Simulation summary

* HgCd2MgSe4 in I-42m, tetragonal: PET-MAD-S 1.6 (machine-learned potential) bulk modulus 47 GPa
* Cd2ZnBe3S4Se2 in P1, triclinic: PBEsol bulk modulus 76 GPa
* Pb3Y6O2 in I4/mmm, tetragonal: LDA bulk modulus 83 GPa
* CuPd2Fe in P4/mmm, tetragonal: optPBE-vdW bulk modulus 152 GPa
* VLuS4 in C2/c, monoclinic: SevenNet-0 (machine-learned potential) bulk modulus 73 GPa
* BeMgO2 in Cm, monoclinic: PBEsol bulk modulus 149 GPa
* NaK2RbBr4 in P2/m, monoclinic: PET-MAD-S 1.6 (machine-learned potential) bulk modulus 16 GPa
* Ta2NbRh9 in P-3m1: PBEsol bulk modulus 290 GPa
* PtAgMg2Sb2 in P-4m2, tetragonal: PET-OMAD-S (machine-learned potential) bulk modulus 72 GPa
* AlCu4Zr in F-43m, cubic: PBEsol bulk modulus 151 GPa
* Mg2Cd2SeTe3 in Pmm2, orthorhombic: PET-OMat-S (machine-learned potential) bulk modulus 37 GPa
* RbK3Ge2As4 in Cm, monoclinic: PET-MAD-S 1.6 (machine-learned potential) bulk modulus 21 GPa
* Zn2Hg2S3Se in R3m, rhombohedral: Stillinger-Weber (force field) bulk modulus 76 GPa
* CaOCl in C2/m: MACE-MPA-0+D3(BJ) (machine-learned potential) bulk modulus 38 GPa
* AuNa2KSe2 in Pnnm, orthorhombic: r2SCAN bulk modulus 22 GPa
* MoTa7 in Cmmm, orthorhombic: EAM (force field) bulk modulus 200 GPa
* ZrMoW4 in F-43m: PET-OMAD-S (machine-learned potential) bulk modulus 243 GPa
* V2CSn MAX phase in P63/mmc, hexagonal: PBEsol bulk modulus 152 GPa
* Al8YLa3 in P3m1, trigonal: PBEsol bulk modulus 73 GPa
* CuCs2Cl in Cmcm, orthorhombic: PET-MAD-S 1.6 (machine-learned potential) bulk modulus 11 GPa
* InAu2Pt in P4/mmm, tetragonal: PBEsol bulk modulus 172 GPa
* BaNiPF in P4/nmm: PBEsol bulk modulus 77 GPa
* Ag2TeS in Cmc21, orthorhombic: PBEsol bulk modulus 57 GPa
* Y4Ge2N in I4/mmm, tetragonal: PBEsol bulk modulus 89 GPa